Calculated properties

Within DFT-r2SCAN, Zr3V2NbN6 in P3m1, no. 156 is found to have a D(E) averaged from about 0.4 eV below to about 0.4 eV above E_F of 0.577 states/eV per atom.

Within DFT-r2SCAN, vanadium diboride in P6_3/mmc, no. 194 is found to have a D(E) averaged from about 0.4 eV below to about 0.4 eV above E_F of 0.210 states/eV per atom.

SrZnNiSi2N in F222, no. 22 was studied in DFT-r2SCAN, where its D(E) averaged from about 0.4 eV below to about 0.4 eV above E_F equals 0.320 states/eV per atom, its maximum zone-centre vibrational frequency of the computational cell equals 971.4 cm-1 and its enthalpy of mixing ΔH_mix from the I4/mmm end members SrNi2Si2N and SrZn2Si2N equals 21.7 meV per atom.

AgSn2 in I4/mcm, no. 140 was studied in r2SCAN-L, where its D(E) averaged from about 0.4 eV below to about 0.4 eV above E_F equals 0.419 states/eV per atom.